First-principles data

tetragonal InAg₄Mn₃ (I4/mmm)
functional: MACE-MPA-0 (machine-learned potential)
remark: not the ground state
atomic volume: 17.5 Å³ per atom

tetragonal MnYC (P4₂/mmc)
functional: r2SCAN+rVV10
remark: not the ground state
atomic volume: 16.4 Å³ per atom

trigonal ThNa₂P₂ (P-3m1)
functional: DFT (PBEsol)
atomic volume: 24.0 Å³ per atom

orthorhombic Bi₂Zr₃Sb (Cmcm)
functional: PET-MAD-S 1.6 (machine-learned potential)
atomic volume: 24.9 Å³ per atom

BaY2Hg4 (Immm)
functional: SevenNet-l3i5 (machine-learned potential)
atomic volume: 29.9 Å³ per atom

cubic FeTa₃ (Pm-3n)
functional: DFT (PBEsol)
atomic volume: 15.9 Å³ per atom

rhombohedral Hg₃Mg₂SSe₄ (R3m)
functional: r2SCAN meta-GGA
atomic volume: 27.5 Å³ per atom

orthorhombic LaCsAs (Imm2)
functional: DFT (PBEsol)
atomic volume: 34.1 Å³ per atom